First-principles data

Within PBEsol on r²SCAN+rVV10 geometries, Mg on the Ga site at the 180° domain boundary on the (10-10) plane in wurtzite GaN (zigzag-type IDB*, defect charge state -1, defect coverage of one per 197 Å² of wall, planar wall displacement) (remark: not checked against measurements; uncorrected for its images' field, which can attract the wall) is found to have an energy barrier for the domain wall to step through the defect in the easier direction of 6.194 eV, an energy barrier for the domain wall to step through the defect in the harder direction of 6.377 eV, an overall barrier to wall passage through the defect, lower-barrier direction of 6.523 eV and an overall DW propagation barrier across the defect site (harder direction) of 6.523 eV.
a proton bound to N at the 180° domain wall on (21-30) in wurtzite AlN (an IDB* with a kink every 2½ cells, whose step moves those kinks, charge +1, one defect per 82 Å² of wall) was studied in LDA on r²SCAN+rVV10 geometries (remark: not checked against measurements; the defect partly reverses its neighbours; uncorrected for its images' field, which can attract the wall), where its energy barrier for the domain wall to step through the defect in the easier direction equals 0.736 eV, its energy barrier for the domain wall to step through the defect in the harder direction equals 0.739 eV, its overall barrier to wall passage through the defect, lower-barrier direction equals 1.573 eV and its overall DW propagation barrier across the defect site (harder direction) equals 1.664 eV.
Within r²SCAN+rVV10, O on the N site at the 180° domain boundary on the (10-10) plane in wurtzite AlN (zigzag IDB*, +2% biaxial strain perpendicular to c, q = +1, 93 Å² of wall per defect, moving wall constrained to stay flat) (remark: not checked against measurements; uncorrected for its images' field, which can attract the wall) is found to have an energy barrier for the domain wall to step through the defect in the easier direction of 2.362 eV, an energy barrier for the domain wall to step through the defect in the harder direction of 2.542 eV, an overall barrier to wall passage through the defect, lower-barrier direction of 2.645 eV and an overall DW propagation barrier across the defect site (harder direction) of 2.660 eV.
V_O at the 180° (100) domain wall in orthorhombic Pca2_1 Hf$_{0.5}$Zr$_{0.5}$O$_{2}$ (wall: tetragonal pattern retained and polar layers in register, cation order: alternating planes along c, charge: 0, defect position: (0.25, 0.25, 0.25) in nonpolar parent cell, site: O (CN 4), wall area per defect: 51 Å², wall motion: O stays in its cation tetrahedron) was studied in HSE06 on r²SCAN+rVV10 geometries (remark: not checked against measurements; the fixed cell favours places midway through a step; depends on the cell's width), where its energy barrier for the domain wall to step through the defect in the easier direction equals 0.259 eV, its energy barrier for the domain wall to step through the defect in the harder direction equals 0.290 eV, its overall barrier to wall passage through the defect, lower-barrier direction equals 0.348 eV and its overall DW propagation barrier across the defect site (harder direction) equals 0.389 eV.
Within LDA on r²SCAN+rVV10 geometries, an Sc_Al + O_N complex at the (21-30)-plane 180° domain wall in wurtzite AlN (IDB*, kink density 1 per 2.5 cells, wall displacement via kink migration, defect charge state q = +1, located at (0.333, 0.667, 0) and (0.667, 0.333, 0) in the non-polar reference (parent) cell, wall coverage one per 82 Å²) (remark: not checked against measurements; uncorrected for its images' field, which can attract the wall) is found to have an energy barrier for the domain wall to step through the defect in the easier direction of 0.376 eV, an energy barrier for the domain wall to step through the defect in the harder direction of 0.377 eV, an overall barrier to wall passage through the defect, lower-barrier direction of 1.259 eV and an overall DW propagation barrier across the defect site (harder direction) of 1.268 eV.
Within r²SCAN+rVV10, La substituting for Hf at the 180° domain wall on (010) in ferroelectric orthorhombic (Pca2_1) HfO$_{2}$ (with the tetragonal pattern kept and the polar layers in register, at -1% biaxial strain across the polar axis, charge -1, defect at (0, 0, 0) of the non-polar parent's cell, one defect per 53 Å² of wall, wall moving with oxygen staying in its cation tetrahedron) (remark: not checked against measurements; the wall slides freely from some places; uncorrected for its images' field, which can attract the wall) is found to have an energy barrier for the domain wall to step through the defect in the easier direction of 0.035 eV, an energy barrier for the domain wall to step through the defect in the harder direction of 0.607 eV, an overall barrier to wall passage through the defect, lower-barrier direction of 0.509 eV and an overall DW propagation barrier across the defect site (harder direction) of 0.797 eV.
Within r²SCAN on r²SCAN+rVV10 geometries, Zr on the Ga site at the 180° domain boundary on the (21-30) plane in wurtzite GaN (IDB* model, kink interval 2½ cells, step mechanism: kink motion, charge: +1, wall area per defect: 87 Å²) (remark: not checked against measurements; uncorrected for its images' field, which can attract the wall) is found to have an energy barrier for the domain wall to step through the defect in the easier direction of 0.771 eV, an energy barrier for the domain wall to step through the defect in the harder direction of 0.776 eV, an overall barrier to wall passage through the defect, lower-barrier direction of 1.272 eV and an overall DW propagation barrier across the defect site (harder direction) of 1.296 eV.
Hf in place of Ga at the 180° domain wall on (10-10) in wurtzite GaN (the zigzag inversion boundary IDB*, charge +1, one defect per 99 Å² of wall, wall moving held flat) was studied in r²SCAN+rVV10 (remark: not checked against measurements; uncorrected for its images' field, which can attract the wall), where its energy barrier for the domain wall to step through the defect in the easier direction equals 3.021 eV, its energy barrier for the domain wall to step through the defect in the harder direction equals 3.053 eV, its overall barrier to wall passage through the defect, lower-barrier direction equals 3.521 eV and its overall DW propagation barrier across the defect site (harder direction) equals 3.563 eV.
Within r²SCAN+rVV10, the Mg_Ti–V_O pair at a (100)-oriented 180° domain wall of tetragonal BaTiO$_{3}$ (a and b axes locked to SrTiO$_{3}$, migration of a wall held planar, one defect pair per 65 Å² of wall, overall charge 0, nonpolar parent-cell positions (0.5, 0.5, 0.5) and (0.5, 0.5, 0)) (remark: not checked against measurements; the defect partly reverses its neighbours) is found to have an energy barrier for the domain wall to step through the defect in the easier direction of 0.119 eV, an energy barrier for the domain wall to step through the defect in the harder direction of 0.127 eV, an overall barrier to wall passage through the defect, lower-barrier direction of 0.324 eV and an overall DW propagation barrier across the defect site (harder direction) of 0.356 eV.
Within PBEsol on r²SCAN+rVV10 geometries, Si in place of Hf at the 180° domain wall on (010) in polar orthorhombic (Pca21) HfO2 (with the tetragonal pattern reversed and the polar layers in register, which is locally Pbca, charge 0, defect at (0, 0, 0) of the non-polar parent's cell, one defect per 106 Å² of wall, wall moving with oxygen crossing the cation plane) (remark: not checked against measurements) is found to have an energy barrier for the domain wall to step through the defect in the easier direction of 0.947 eV, an energy barrier for the domain wall to step through the defect in the harder direction of 1.316 eV, an overall barrier to wall passage through the defect, lower-barrier direction of 1.731 eV, an overall DW propagation barrier across the defect site (harder direction) of 1.739 eV and a total barrier to moving the same area of domain wall with no defect present of 1.488 eV.
a (21-30) 180° domain wall decorated with a nitrogen vacancy in wurtzite AlN (charge state +1, one defect per 81 Å² of an IDB* kinked every 2½ cells, wall step displacing the kinks, -2% biaxial strain perpendicular to the polarization) was studied in PBEsol on r²SCAN+rVV10 geometries (remark: not checked against measurements; uncorrected for its images' field, which can attract the wall), where its energy barrier for the domain wall to step through the defect in the easier direction equals 0.681 eV, its energy barrier for the domain wall to step through the defect in the harder direction equals 0.686 eV, its overall barrier to wall passage through the defect, lower-barrier direction equals 1.430 eV and its overall DW propagation barrier across the defect site (harder direction) equals 1.451 eV.
H substituting for O at the 180° domain wall on (010) in ferroelectric orthorhombic (Pca2_1) Hf$_{0.5}$Zr$_{0.5}$O$_{2}$ (with tetragonal displacements inverted across the wall and no slip of the polar layers, giving local Pbca order, alternating cation planes normal to c, charge state +1, 3-fold coordinated oxygen site at (0.25, 0.75, 0.25) in reduced coordinates of the nonpolar parent, 53 Å² of wall per defect, wall motion taking oxygen across the cation plane) was studied in LDA on r²SCAN+rVV10 geometries (remark: not checked against measurements; uncorrected for its images' field, which can attract the wall), where its energy barrier for the domain wall to step through the defect in the easier direction equals 0.729 eV, its energy barrier for the domain wall to step through the defect in the harder direction equals 0.816 eV, its overall barrier to wall passage through the defect, lower-barrier direction equals 0.892 eV and its overall DW propagation barrier across the defect site (harder direction) equals 0.897 eV.
Within LDA on r²SCAN+rVV10 geometries, a proton bound to O at the 180° domain wall on (11-20) in R3c LiTaO3 (on the Y wall with the defect in charge state +1 at (0.625, 0.875, 0.25) of the paraelectric parent's rhombohedral cell, one defect every 81 Å² of wall) (remark: not checked against measurements; the defect changes its form as the wall passes; uncorrected for its images' field, which can attract the wall) is found to have an energy barrier for the domain wall to step through the defect in the easier direction of 0.107 eV, an energy barrier for the domain wall to step through the defect in the harder direction of 0.130 eV, an overall barrier to wall passage through the defect, lower-barrier direction of 0.613 eV and an overall DW propagation barrier across the defect site (harder direction) of 0.643 eV.
Sr in place of Hf paired with a vacancy of O at the 180° domain wall on (010) in polar orthorhombic (Pca21) Hf0.5Zr0.5O2 (with the tetragonal pattern reversed and the polar layers in register, which is locally Pbca, cations ordered in planes that alternate along c, charge 0, defect at (0, 0, 0) and (0.25, -0.25, 0.25) of the non-polar parent's cell, 3-fold O site, one defect per 53 Å² of wall, wall moving with oxygen crossing the cation plane) was studied in LDA on r²SCAN+rVV10 geometries (remark: not checked against measurements), where its energy barrier for the domain wall to step through the defect in the easier direction equals 0.808 eV, its energy barrier for the domain wall to step through the defect in the harder direction equals 0.997 eV, its overall barrier to wall passage through the defect, lower-barrier direction equals 0.882 eV, its overall DW propagation barrier across the defect site (harder direction) equals 0.997 eV and its total barrier to moving the same area of domain wall with no defect present equals 0.766 eV.
Within HSE06 on r²SCAN+rVV10 geometries, Be in place of Al at the 180° domain wall on (10-10) in wurtzite AlN (the zigzag inversion boundary IDB*, charge -1, one defect per 185 Å² of wall, wall moving held flat) (remark: not checked against measurements; uncorrected for its images' field, which can attract the wall) is found to have an energy barrier for the domain wall to step through the defect in the easier direction of 5.352 eV, an energy barrier for the domain wall to step through the defect in the harder direction of 5.546 eV, an overall barrier to wall passage through the defect, lower-barrier direction of 6.106 eV and an overall DW propagation barrier across the defect site (harder direction) of 6.106 eV.
Lu on the Al site at the 180° domain boundary on the (10-10) plane in wurtzite AlN (zigzag-type IDB*, defect charge state 0, defect coverage of one per 93 Å² of wall, planar wall displacement) was studied in LDA on r²SCAN+rVV10 geometries (remark: not checked against measurements), where its energy barrier for the domain wall to step through the defect in the easier direction equals 3.039 eV, its energy barrier for the domain wall to step through the defect in the harder direction equals 3.141 eV, its overall barrier to wall passage through the defect, lower-barrier direction equals 3.100 eV, its overall DW propagation barrier across the defect site (harder direction) equals 3.141 eV and its total barrier to moving the same area of domain wall with no defect present equals 2.976 eV.
Within r²SCAN+rVV10, B on the Al site at the 180° domain boundary on the (21-30) plane in wurtzite AlN (IDB* model, kink interval 2½ cells, step mechanism: kink motion, charge: 0, wall area per defect: 82 Å²) (remark: not checked against measurements) is found to have an energy barrier for the domain wall to step through the defect in the easier direction of 0.712 eV, an energy barrier for the domain wall to step through the defect in the harder direction of 0.716 eV, an overall barrier to wall passage through the defect, lower-barrier direction of 1.242 eV, an overall DW propagation barrier across the defect site (harder direction) of 1.242 eV and a total barrier to moving the same area of domain wall with no defect present of 1.025 eV.
Within HSE06 on r²SCAN+rVV10 geometries, a vacancy of Pb paired with a vacancy of O at the 180° domain wall on (100) in tetragonal PbTiO3 (a and b axes locked to SrTiO$_{3}$, migration of a wall held planar, one defect pair per 65 Å² of wall, overall charge 0, nonpolar parent-cell positions (0, 0, 0) and (-0.5, 0, -0.5)) (remark: not checked against measurements; may not be converged with the cell's length) is found to have an energy barrier for the domain wall to step through the defect in the easier direction of 0.344 eV, an energy barrier for the domain wall to step through the defect in the harder direction of 0.792 eV, an overall barrier to wall passage through the defect, lower-barrier direction of 0.718 eV, an overall DW propagation barrier across the defect site (harder direction) of 1.218 eV and a total barrier to moving the same area of domain wall with no defect present of 0.402 eV.
Within r²SCAN on r²SCAN+rVV10 geometries, Y on the Al site at the 180° domain boundary on the (11-20) plane in wurtzite AlN (a-plane (armchair) inversion domain boundary, q = 0, one defect in every 107 Å² of boundary, no bowing during motion) (remark: not checked against measurements) is found to have an energy barrier for the domain wall to step through the defect in the easier direction of 1.854 eV, an energy barrier for the domain wall to step through the defect in the harder direction of 1.855 eV, an overall barrier to wall passage through the defect, lower-barrier direction of 2.166 eV, an overall DW propagation barrier across the defect site (harder direction) of 2.166 eV and a total barrier to moving the same area of domain wall with no defect present of 2.048 eV.
Gd substituting for Hf at a (011)-oriented head-to-tail 90° domain wall in ferroelectric orthorhombic HfO$_{2}$ (Pca21) (b↔c twin, twin operation (a,c,b), charge state -1, defect at (0.5, 0.5, 0) in the nonpolar parent cell, wall area 74 Å² per defect, O atoms remain in their cation tetrahedra during wall motion) was studied in PBEsol on r²SCAN+rVV10 geometries (remark: not checked against measurements; the periodic cell distorts the wall's potential step; the wall slides freely from some places; uncorrected for its images' field, which can attract the wall), where its energy barrier for the domain wall to step through the defect in the easier direction equals 0.005 eV, its energy barrier for the domain wall to step through the defect in the harder direction equals 0.157 eV, its overall barrier to wall passage through the defect, lower-barrier direction equals 0.249 eV and its overall DW propagation barrier across the defect site (harder direction) equals 0.279 eV.
Within r²SCAN on r²SCAN+rVV10 geometries, a vacancy of O at the 180° domain wall on (11-20) in R3c LiNbO3 (on the Y wall with the defect in charge state +2 at (0.625, 0.875, 0.25) of the paraelectric parent's rhombohedral cell, one defect every 82 Å² of wall) (remark: not checked against measurements; uncorrected for its images' field, which can attract the wall) is found to have an energy barrier for the domain wall to step through the defect in the easier direction of 0.157 eV, an energy barrier for the domain wall to step through the defect in the harder direction of 0.302 eV, an overall barrier to wall passage through the defect, lower-barrier direction of 0.403 eV and an overall DW propagation barrier across the defect site (harder direction) of 0.427 eV.
Within PBEsol on r²SCAN+rVV10 geometries, Hf in place of Al at the 180° domain wall on (21-30) in wurtzite AlN (an IDB* with a kink every 2½ cells, whose step moves those kinks, at +2% biaxial strain across the polar axis, charge +1, one defect per 82 Å² of wall) (remark: not checked against measurements; uncorrected for its images' field, which can attract the wall) is found to have an energy barrier for the domain wall to step through the defect in the easier direction of 0.520 eV, an energy barrier for the domain wall to step through the defect in the harder direction of 0.526 eV, an overall barrier to wall passage through the defect, lower-barrier direction of 0.866 eV and an overall DW propagation barrier across the defect site (harder direction) of 0.882 eV.
Within r²SCAN on r²SCAN+rVV10 geometries, In in place of Li at the 180° domain wall on (11-20) in R3c LiNbO3 (the Y wall, charge +2, defect at (0.25, 0.25, 0.25) of the non-polar parent's rhombohedral cell, one defect per 82 Å² of wall) (remark: not checked against measurements; uncorrected for its images' field, which can attract the wall) is found to have an energy barrier for the domain wall to step through the defect in the easier direction of 0.423 eV, an energy barrier for the domain wall to step through the defect in the harder direction of 0.439 eV, an overall barrier to wall passage through the defect, lower-barrier direction of 0.555 eV and an overall DW propagation barrier across the defect site (harder direction) of 0.556 eV.
Within r²SCAN on r²SCAN+rVV10 geometries, La substituting for Zr paired with an O vacancy at the 180° domain wall on (010) in polar orthorhombic (Pca2₁) ZrO$_{2}$ (Pbca-like wall with tetragonal mode reversed and polar layers in registry, q = +1, defect pair at (0, 0, 0) and (-0.25, -0.25, -0.25) in the nonpolar parent cell, 3-fold coordinated O site, one pair per 54 Å² of wall, wall motion with O passing through the cation plane) (remark: not checked against measurements; the defect changes its form as the wall passes; a layer can be half reversed, so the wall's places are only nominal; uncorrected for its images' field, which can attract the wall) is found to have an energy barrier for the domain wall to step through the defect in the easier direction of 0.677 eV, an energy barrier for the domain wall to step through the defect in the harder direction of 1.848 eV, an overall barrier to wall passage through the defect, lower-barrier direction of 0.807 eV and an overall DW propagation barrier across the defect site (harder direction) of 1.929 eV.
O on the N site at the 180° domain boundary on the (21-30) plane in wurtzite GaN (IDB* model, kink interval 2½ cells, step mechanism: kink motion, charge: +1, wall area per defect: 87 Å²) was studied in r²SCAN+rVV10 (remark: not checked against measurements; uncorrected for its images' field, which can attract the wall), where its energy barrier for the domain wall to step through the defect in the easier direction equals 0.965 eV, its energy barrier for the domain wall to step through the defect in the harder direction equals 0.966 eV, its overall barrier to wall passage through the defect, lower-barrier direction equals 1.336 eV and its overall DW propagation barrier across the defect site (harder direction) equals 1.368 eV.
Al substituting for Hf paired with an O vacancy at the 180° domain wall on (010) in polar orthorhombic (Pca2₁) HfO$_{2}$ (Pbca-like wall with tetragonal mode reversed and polar layers in registry, q = +1, defect pair at (0, 0, 0) and (0.25, -0.25, 0.25) in the nonpolar parent cell, 3-fold coordinated O site, one pair per 53 Å² of wall, wall motion with O passing through the cation plane) was studied in PBEsol on r²SCAN+rVV10 geometries (remark: not checked against measurements; uncorrected for its images' field, which can attract the wall), where its energy barrier for the domain wall to step through the defect in the easier direction equals 0.933 eV, its energy barrier for the domain wall to step through the defect in the harder direction equals 1.035 eV, its overall barrier to wall passage through the defect, lower-barrier direction equals 1.081 eV and its overall DW propagation barrier across the defect site (harder direction) equals 1.082 eV.
Within r²SCAN on r²SCAN+rVV10 geometries, V_O at the 180° (010) domain wall in orthorhombic Pca2_1 HfO$_{2}$ (Pbca-like wall, tetragonal mode reversed, polar layers in registry, charge state +1, defect at (0.25, 0.75, 0.25) in the nonpolar parent cell, 3-fold coordinated O site, one defect per 53 Å² of wall, wall motion with O passing through the cation plane) (remark: not checked against measurements; uncorrected for its images' field, which can attract the wall) is found to have an energy barrier for the domain wall to step through the defect in the easier direction of 0.821 eV, an energy barrier for the domain wall to step through the defect in the harder direction of 0.917 eV, an overall barrier to wall passage through the defect, lower-barrier direction of 1.012 eV and an overall DW propagation barrier across the defect site (harder direction) of 1.013 eV.
Within LDA on r²SCAN+rVV10 geometries, Zr substituting for Hf at the 180° domain wall on (010) in ferroelectric orthorhombic (Pca2_1) HfO$_{2}$ (with the tetragonal pattern reversed and the polar layers in register, which is locally Pbca, charge 0, defect at (0, 0, 0) of the non-polar parent's cell, one defect per 53 Å² of wall, wall moving with oxygen staying in its cation tetrahedron) (remark: not checked against measurements) is found to have an energy barrier for the domain wall to step through the defect in the easier direction of 1.968 eV, an energy barrier for the domain wall to step through the defect in the harder direction of 1.975 eV, an overall barrier to wall passage through the defect, lower-barrier direction of 1.975 eV, an overall DW propagation barrier across the defect site (harder direction) of 1.975 eV and a total barrier to moving the same area of domain wall with no defect present of 1.975 eV.
N substituting for O at the 180° domain wall on (010) in ferroelectric orthorhombic (Pca2_1) HfO$_{2}$ (with the tetragonal pattern reversed and the polar layers in register, which is locally Pbca, at +1% biaxial strain across the polar axis, charge -1, defect at (0.25, 0.25, 0.25) of the non-polar parent's cell, 4-fold O site, one defect per 53 Å² of wall, wall moving with oxygen crossing the cation plane) was studied in r²SCAN+rVV10 (remark: not checked against measurements; uncorrected for its images' field, which can attract the wall), where its energy barrier for the domain wall to step through the defect in the easier direction equals 0.885 eV, its energy barrier for the domain wall to step through the defect in the harder direction equals 0.891 eV, its overall barrier to wall passage through the defect, lower-barrier direction equals 0.953 eV and its overall DW propagation barrier across the defect site (harder direction) equals 0.964 eV.
Al substituting for Hf paired with an O vacancy at the 180° domain wall on (110) in polar orthorhombic (Pca2₁) Hf$_{0.5}$Zr$_{0.5}$O$_{2}$ (with the tetragonal pattern reversed and the polar layers in register, cations ordered in planes that alternate along c, charge +1, defect at (0, 0, 0) and (0.25, -0.25, 0.25) of the non-polar parent's cell, 3-fold O site, one defect per 74 Å² of wall, wall moving with oxygen crossing the cation plane) was studied in r²SCAN on r²SCAN+rVV10 geometries (remark: not checked against measurements; depends on the cell's width; an upper bound; uncorrected for its images' field, which can attract the wall), where its energy barrier for the domain wall to step through the defect in the easier direction equals 0.211 eV, its energy barrier for the domain wall to step through the defect in the harder direction equals 0.802 eV, its overall barrier to wall passage through the defect, lower-barrier direction equals 0.929 eV and its overall DW propagation barrier across the defect site (harder direction) equals 0.929 eV.
Mg on the Al site at the 180° domain boundary on the (10-10) plane in wurtzite AlN (zigzag-type IDB*, defect charge state -1, defect coverage of one per 185 Å² of wall, planar wall displacement) was studied in r²SCAN+rVV10 (remark: not checked against measurements; uncorrected for its images' field, which can attract the wall), where its energy barrier for the domain wall to step through the defect in the easier direction equals 5.676 eV, its energy barrier for the domain wall to step through the defect in the harder direction equals 5.880 eV, its overall barrier to wall passage through the defect, lower-barrier direction equals 6.118 eV and its overall DW propagation barrier across the defect site (harder direction) equals 6.118 eV.
a proton forming a bond with one O atom in the 180° (21-30) domain wall of wurtzite-structured ZnO (IDB* model, kink interval 2½ cells, step mechanism: kink motion, charge: +1, wall area per defect: 89 Å²) was studied in r²SCAN+rVV10 (remark: not checked against measurements; the defect partly reverses its neighbours; uncorrected for its images' field, which can attract the wall), where its energy barrier for the domain wall to step through the defect in the easier direction equals 0.601 eV, its energy barrier for the domain wall to step through the defect in the harder direction equals 0.602 eV, its overall barrier to wall passage through the defect, lower-barrier direction equals 0.906 eV and its overall DW propagation barrier across the defect site (harder direction) equals 0.948 eV.